{"formula": "MgCd₅HgTe₇", "sg": "No. 1", "case": "As incorporated on the Te sublattice (site 5 of 7), site fraction 1/14", "xc": "DFT-HSE06", "computed max. energy gap near EF [eV]": 1.307, "computed electronic gap between occupied and empty levels [eV]": 0.000}
{"formula": "tetragonal BaTiO3", "sg": "P4mm", "case": "Sc substituting for Ti, 1 in 8", "xc": "revM06", "computed max. energy gap near EF [eV]": 4.441, "computed electronic gap between occupied and empty levels [eV]": 0.000, "experimental value": "undoped BaTiO3 (tetragonal, P4mm): band gap = 3.3 eV"}
{"formula": "HfZr₂S₄Se₂", "sg": "No. 156", "case": "vanadium incorporated on the Hf sublattice, site fraction 1/4", "xc": "HSE06+D3(BJ)", "remark": "doubtful", "computed max. energy gap near EF [eV]": 0.852}
{"formula": "olivine-type CoPO₄", "case": "As incorporated on the P sublattice, 12.5% As doping", "xc": "DFT-HSE06", "remark": "not the ground state", "computed max. energy gap near EF [eV]": 2.788, "computed electronic gap between occupied and empty levels [eV]": 2.788, "net spin magnetic moment per cell [μB]": 32, "highest spin moment of any atom [μB]": 3.173}
{"formula": "SrTi2O5", "sg": "C2", "xc": "DFT-PBEsol", "computed max. energy gap near EF [eV]": 2.001, "computed electronic gap between occupied and empty levels [eV]": 2.001}
{"formula": "La₂Y₃LuO₉", "sg": "No. 156", "case": "neutral Li interstitial, 45 atoms per supercell", "xc": "DFT-r2SCAN", "computed max. energy gap near EF [eV]": 3.684, "computed electronic gap between occupied and empty levels [eV]": 0.000}
{"formula": "Bi₃O₄Br", "sg": "No. 123", "case": "Cd incorporated on the Bi sublattice (8-fold site), site fraction 1/12", "xc": "DFT-HSE06", "computed max. energy gap near EF [eV]": 1.710, "computed electronic gap between occupied and empty levels [eV]": 0.000}
{"formula": "rutile GeO2", "sg": "P42/mnm", "case": "Ir substituting for Ge, 1 in 8", "xc": "DFT-HSE06", "remark": "doubtful", "computed max. energy gap near EF [eV]": 1.655, "experimental value": "undoped GeO2 (rutile, P42/mnm): band gap = 4.6 eV"}
{"formula": "Y₂ZnO₄", "sg": "No. 12", "case": "Hg incorporated on the Zn sublattice, site fraction 1/4", "xc": "DD-RSH-CAM", "computed max. energy gap near EF [eV]": 5.777, "computed electronic gap between occupied and empty levels [eV]": 5.777}
{"formula": "Bi₂Se₃O₁₀", "sg": "No. 15", "case": "As incorporated on the Bi sublattice, site fraction 1/4", "xc": "r2SCAN+rVV10+SOC", "computed max. energy gap near EF [eV]": 3.676, "computed electronic gap between occupied and empty levels [eV]": 3.676}
{"formula": "CsRb3Cu2As2", "sg": "Pm", "case": "neutral Cs-on-Rb antisite (next to 4 As, 2 Cs, 4 Cu and 4 Rb), 32-atom cell", "xc": "TPSSh", "computed max. energy gap near EF [eV]": 1.586, "computed electronic gap between occupied and empty levels [eV]": 1.586}
{"formula": "In₂Al₃PAs₄", "sg": "No. 119", "xc": "RS-DDH+SOC", "computed max. energy gap near EF [eV]": 1.535, "computed electronic gap between occupied and empty levels [eV]": 1.535}
{"formula": "Rb₂ReCl₆", "sg": "No. 225", "case": "neutral Cl vacancy, 36 atoms per supercell", "xc": "DFT-r2SCAN", "remark": "not the ground state", "computed max. energy gap near EF [eV]": 0.920, "computed electronic gap between occupied and empty levels [eV]": 0.920}
{"formula": "CaAl2S2Se2", "sg": "Cccm", "case": "neutral Al interstitial, 56-atom cell", "xc": "GW (G0W0@r2SCAN)", "computed max. energy gap near EF [eV]": 2.127, "computed electronic gap between occupied and empty levels [eV]": 1.865}
{"formula": "stannite-type Ag₂ZnSnS₄", "xc": "DFT-HSE06", "computed max. energy gap near EF [eV]": 1.399, "computed electronic gap between occupied and empty levels [eV]": 1.399}
{"formula": "Ba₆Ni₅O₁₅", "sg": "No. 155", "xc": "DFT-HSE06", "computed max. energy gap near EF [eV]": 2.415, "computed electronic gap between occupied and empty levels [eV]": 2.415, "highest spin moment of any atom [μB]": 1.699}
{"formula": "CaGa₄O₇", "sg": "No. 15", "xc": "M06-2X", "computed max. energy gap near EF [eV]": 7.695, "computed electronic gap between occupied and empty levels [eV]": 7.695}
{"formula": "Ga₂SSe₂", "sg": "No. 109", "xc": "RS-DDH", "computed max. energy gap near EF [eV]": 3.178, "computed electronic gap between occupied and empty levels [eV]": 3.178}
{"formula": "MgCd₂Se₃", "sg": "No. 44", "xc": "DFT-HSE06", "computed max. energy gap near EF [eV]": 2.214, "computed electronic gap between occupied and empty levels [eV]": 2.214}
{"formula": "Y₂GeO₅", "sg": "No. 15", "case": "As incorporated on the Ge sublattice, site fraction 1/4", "xc": "DFT-HSE06", "computed max. energy gap near EF [eV]": 2.533, "computed electronic gap between occupied and empty levels [eV]": 2.124, "net spin magnetic moment per cell [μB]": 1, "highest spin moment of any atom [μB]": 0.231}
{"formula": "SbS₂", "sg": "No. 12", "case": "Te incorporated on the S sublattice (site 1 of 4), 12.5% Te doping", "xc": "mTASK", "computed max. energy gap near EF [eV]": 1.771, "computed electronic gap between occupied and empty levels [eV]": 1.771}
{"formula": "Ba₂RuAlO₆", "sg": "No. 166", "case": "neutral Ru-on-Al antisite (site 2 of 2), 40 atoms per supercell", "xc": "r2SCAN+D3(BJ)", "remark": "not the ground state", "computed max. energy gap near EF [eV]": 0.231, "computed electronic gap between occupied and empty levels [eV]": 0.055}
{"formula": "ScIn₂CrO₆", "sg": "No. 146", "case": "Sn incorporated on the In sublattice (site 2 of 2), site fraction 1/8", "xc": "DFT-HSE06", "computed max. energy gap near EF [eV]": 2.180, "computed electronic gap between occupied and empty levels [eV]": 0.503, "net spin magnetic moment per cell [μB]": 11, "highest spin moment of any atom [μB]": 2.867}
{"formula": "Ga₈TeSe₆S", "sg": "No. 156", "case": "neutral Se vacancy (site 5 of 6), 48 atoms per supercell", "xc": "HISS", "computed max. energy gap near EF [eV]": 0.902, "computed electronic gap between occupied and empty levels [eV]": 0.902}